Simulation summary

We ran HSE06 on O-deficient, Fe-doped monoclinic ZrO2 (P21/c), 6.25% of cation sites holding Fe and 1.56% of O sites empty for charge neutrality (relaxed lattice parameters and positions (zero stress), one Zr30Fe2O63 SQS, no configurational averaging) and found that its mean static permittivity (at fixed strain) is 19.4, its lowest principal static permittivity (at fixed strain) is 16.9, its middle principal static permittivity (at fixed strain) is 20.2 and its highest principal static permittivity (at fixed strain) is 21.3. When the complex formed between NbF5 and SiH3 prior to the gas-phase abstraction yielding NbF4 and SiH3F (doublet spin state) is calculated with ωB97X-D3(BJ), the entropy at 298 K and 1 bar relative to the separated reactants is -127.7 J/(mol K), the Nb-Si distance (additional bond between the two reactants) is 3.04 Å, the Nb-Si Mayer bond order (additional bond between the two reactants) is 0.37, the total Hirshfeld charge on the first reactant's atoms is -0.17 e and the net spin population on the first reactant's atoms is 0.30. We ran HSE06//r²SCAN+rVV10 on the reaction 1/2 Br2(g) → Br(surface) on Si(100) slab with Br surface coverage of 3.4 atoms per square nanometre, built from the bare p(2×2) surface with buckled dimers (1.18 nm² supercell) (remark: r2SCAN+rVV10 missed its lab check on metals) and found that its mean reaction energy (from zero up to this coverage) is -2.29 eV and its mean reaction energy (from 1.7 per nm² up to this coverage) is -2.29 eV. We ran one-shot HSE06 on r²SCAN+rVV10 orbitals and geometries on a freestanding (110)-oriented ZrO2 thin film 16 cation layers thick, cut from the ferroelectric orthorhombic Pca2_1 phase (bulk P ∥ c, clean slab) (remark: not checked against measurements; the k-mesh can miss a band edge) and found that its ionisation energy (mean of both faces) is 6.56 eV, its electron affinity (mean of both faces) is 1.40 eV and its calculated band gap (counting any surface states) is 5.16 eV. When the band of the Si-O stretch of OH bonded to Si (mixed with the motion of the slab's own bonds; one mode per cell) at the reacting site before the step O-HfCl3* + H2O → O-HfCl2(OH)* + HCl (earlier: HfCl4 binds at O-H and loses Cl as HCl) on α-cristobalite SiO2(101) surface with 4.9 single silanol groups per nm² (1.6 nm² surface cell) is calculated with r²SCAN+rVV10 (remark: not checked against measurements), the infrared intensity (per cell, field normal to the surface) is 26 km/mol. We ran HSE06 on r²SCAN geometries on an O atom (bonded to 1 In and 2 Ga; 3.17 Å from the defect) at an O vacancy holding one H (charge -1; as H on metal; the missing O was bonded to 2 In and 1 Ga; nearest metals In at 1.8 Å, Ga at 2.1 Å, In at 2.4 Å, In at 3.5 Å and Ga at 3.5 Å) in InGaZnO4 quenched into the amorphous state at 270 K ps⁻¹ (remark: such values missed their lab check; a learned potential made the glass; it may ionize in a larger cell; metals trap two of the electrons, and in HSE06 such forms are almost never as stable as charge +1) and found that its quadrupole coupling C_Q of ¹⁷O is 5.33 MHz. When N in place of one Si atom in the top plane of the Si-terminated tetragonal WSi2(112) surface (N relaxes off the site) is calculated with rev-vdW-DF2, the height of N above the clean surface's top atoms is -0.13 Å, the displacement of N from the lattice site is 2.14 Å, the distance from N to the nearest Si is 1.85 Å, the distance from N to the nearest W is 1.96 Å, the Bader charge of N is -1.75 e and the largest displacement of a host atom is 0.48 Å. When the step c-[CH(SiI3)CHCHCHCH](ad) → c-[CH(SiI2)CHCHCHCH](ad) + I(ad) on the Si-terminated (112) facet of tetragonal-phase MoSi2 is calculated with harmonic transition-state theory on RPBE//rev-vdW-DF2 (remark: the barrier may be too low, as DFT didn't follow the whole path), the log10 of the forward rate constant in s⁻¹ (200 °C) is 7.4, the log10 of the forward rate constant in s⁻¹ (300 °C) is 8.4, the log10 of the forward rate constant in s⁻¹ (400 °C) is 9.1 and the log10 of the reaction probability per collision from the gas (300 °C) is -7.2. We ran B3LYP-D4/C-PCM on the first transition state in the aqueous cleavage of the Si-O bond of SiF2-O in the ring SiF2O(SiH2O)4 (a cluster model of SiO2) by HF with H3O⁺ (3 further explicit waters, etchant at 1 mol/L, its parts already together, associative path; at this point: Si-F forms and H transfer) and found that its Si-O distance (bond to the leaving group) is 1.611 Å, its magnitude of the imaginary frequency is 173 cm-1, its Si-F distance (forming bond) is 2.269 Å and its angle between the forming bond and the bond to the leaving group is 81 degrees. When an O atom (bonded to 1 In, 1 Ga and 2 Zn; 3.18 Å from the defect) at interstitial H (charge -1; as H on metal; nearest metals In at 1.8 Å, Ga at 2.2 Å, Zn at 2.3 Å, In at 3.1 Å and In at 3.3 Å) in a-InGaZnO (In:Ga:Zn = 3:1:2) is calculated with r2SCAN (remark: not checked against measurements; a learned potential made the glass; usually not the lowest form at this charge; without the cell's charged background, about 0.2 eV higher per unit of positive charge; with the core hole its sign may differ), the initial-state O 1s binding-energy shift (relative to its element's mean in the defect-free film) is -0.02 eV and the initial-state O 1s binding-energy shift (relative to the same atom without the defect) is -0.22 eV. When the reaction Ge2H6(g) → GeH3* + GeH3* (dissociative adsorption; GeH3 goes to the Ge atom and GeH3 to the Si atom) at two neighbouring rebonded atoms at a step's foot (bare Si and bare Ge) on stepped silicon (001)-(2×1) surface, rebonded SB edge structure, all other surface sites capped by H (4.73 nm² supercell) is calculated with RPBE//r²SCAN+rVV10 (remark: r2SCAN+rVV10 missed its lab check on barriers; other bonds change too; the product isn't quite the equation's), the reverse barrier is 1.15 eV. When a (101) superlattice of rutile TiO2 and SnO2 (2 and 1 cation planes in turn, stress-free, space group P21/c, the ideal rutile cell's axes, single domain at 0 K and fixed strain) is calculated with LDA (remark: the same calculation in r2SCAN+rVV10 missed its lab check; the rutile cell can't hold a distortion that may lower it; undoped rutile TiO2 comes out much too soft), the mean static permittivity is 45.0, the static permittivity normal to the layers is 31.2, the static permittivity along a is 43.4, the static permittivity along b is 56.2 and the static permittivity along c is 35.3. When the K–Zr pair (neutral atoms, isolated) (for the lowest-energy unrestricted determinant found) is calculated with scalar-relativistic CCSD(T) (remark: unlike r2SCAN's), the net number of unpaired spins (1.2 Å apart) is 3. We ran r²SCAN-D4//ωB97X-D3(BJ) on the gas-phase ion-pair formation e⁻ + InF3(SMe2) → InF2(SMe2)⁺ + F⁻ + e⁻ (remark: not checked against measurements) and found that its thermochemical threshold energy at 0 K is 8.66 eV. When the monoclinic polymorph of HfO2 (space group P21/c) (at the equilibrium lattice parameters) is calculated with r2SCAN, the shortest edge of the pseudocubic cell is 5.113 Å, the middle edge of the pseudocubic cell is 5.182 Å and the longest edge of the pseudocubic cell is 5.295 Å. When the reaction Si-O + HF → Si-F + H-O of one molecule with one Si-O bond in MgSiO3 (amorphous) (at a representative 1.7 Å Si–O bond, with the attacked Si coordinated by 4 O, and the leaving O by 2 Si and 1 Mg at 110° and 111° to that bond) is calculated with r²SCAN+rVV10 (remark: a learned potential made the glass; other bonds change too; rough, as the saddle's unstable mode wasn't resolved), the zero-point correction to the transition-state energy (relative to the free gas and the empty glass) is 0.03 eV. When the gas-phase reaction AlCl2(O2CH) → AlHCl2 + CO2 is calculated with CCSD(T)//PBE0-D3(BJ) (remark: not checked against measurements), the activation enthalpy at 298 K (one step) is 193.6 kJ/mol. When monoclinic (P21/c) HfO2 with Ce on 12.5% of the cation sites (clamped to the polar phase's (111) plane at +2% biaxial strain, in its own lowest orientation, one quasi-random Hf28Ce4O64 cell) is calculated with LDA (remark: not checked against measurements), the shortest edge of the pseudocubic cell is 4.956 Å, the middle edge of the pseudocubic cell is 5.085 Å and the longest edge of the pseudocubic cell is 5.304 Å. When a Hf atom (bonded to 4 O) of gaseous tetraisopropoxohafnium (Hf(OiPr)4) (isolated molecular species) is calculated with PBEsol ΔSCF on r²SCAN+rVV10 geometries (remark: its lab check passed, but lacked some of these elements; less sure for a transition metal in a compound), the core-level Hf 4f7/2 binding-energy shift (relative to Hf bonded to 4 Cl in gaseous HfCl4) is -2.99 eV. We ran PBE0-D3(BJ)//ωB97X-D3(BJ) on the dissociative attachment process e + W(O)H → O⁻ + WH in the gas phase (remark: not checked against measurements) and found that its thermochemical threshold energy at 0 K is 5.54 eV. When Mg on Ga's site in beta-Ga2O3 (C2/m) (charge +1, spin 1, on the Ga site with 6 O at a mean 2.00 Å, about C1 symmetry, nucleus: Ga with 4 O at 1.81 to 1.90 Å, 3.34 Å from the atom with the most spin) is calculated with HSE06 (remark: the isotropic part lacks core polarization), the isotropic ⁶⁹Ga hyperfine coupling a is -29.4 MHz and the axial ⁶⁹Ga hyperfine coupling b (A∥ = a + 2b) is -0.51 MHz. We ran BEEF-vdW on rescaled rev-vdW-DF2 geometries on substitutional Cl on one Si site 3.0 Å below the Si-terminated NiSi2(111) surface (remark: the same calculation in rev-vdW-DF2 missed its lab check on pure metals) and found that its substitution energy (Cl taken from gaseous HCl minus ½ H2, Si returned to solid Si) is 3.00 eV and its segregation energy (from the like site 4.6 Å deep, negative if this site is favored) is -0.13 eV. When a complex of the H interstitial and a Ga atom occupying a Ge lattice site in rutile GeO2 (P4_2/mnm, no. 136) (charge 0, C1 symmetry, atom: the defect's H, with 1 O as neighbours) is calculated with r2SCAN, the distance H···O (to the nearest acceptor that the O-H faces) is 1.95 Å, the distance O···O (to the nearest acceptor that the O-H faces) is 2.92 Å and the angle O-H···O (to the nearest acceptor that the O-H faces) is 169 degrees. We ran a collision-limit estimate on CCSD(T)//PBE0-D3(BJ) with Lindemann falloff on the gas-phase reaction WOF4 → WF4 + O (remark: not checked against measurements; the products need a change of spin) and found that its log10 of an upper bound on the rate constant in s⁻¹ (300 °C, in 100 Pa of N2) is -44.9.